1. Bi4Pt2Rh (#12), neutral Rh_Bi defect (5-fold site), 28-atom supercell: r2SCAN mean density of states in a window of roughly ±0.4 eV centred on EF 0.571 states/eV per atom
2. Nb2BGe (#194), neutral V_Nb defect, 32-atom supercell: WC mean density of states in a window of roughly ±0.4 eV centred on EF 0.457 states/eV per atom
3. Na2CsH2F (#71), (010) surface plane, 9.2 Å thick film: r²SCAN+rVV10 EA 0.44 eV
4. Sc2S3 (Fddd), (001) surface, 5.5 Å film: HSE06 theoretical direct band gap 2.713 eV [measured: bulk Sc2S3 (Fddd): band gap = 2.8 eV]
5. MoNbTi (#156): PBEsol mean density of states in a window of roughly ±0.2 eV centred on EF 1.218 states/eV per atom, average Fermi velocity 3.218 10⁵ m/s, polycrystalline shear modulus in the Voigt-Reuss-Hill approximation 46.53 GPa, E_Hill 128.8 GPa, C11 239.8 GPa, C12 172.3 GPa
6. Pt2Bi3Te (P-3): LDA mean density of states in a window of roughly ±0.4 eV centred on EF 0.465 states/eV per atom
7. Cu3Ca2Ge (#194), neutral V_Ca defect, 36-atom supercell: r2SCAN average outward displacement of the defect's nearest neighbors -0.027 angstrom, maximum host-atom displacement 0.493 angstrom
8. Zr5Se4 (#87): PBEsol lowest Γ-point phonon frequency excluding acoustic modes (imaginary reported as negative) 87.45 cm^-1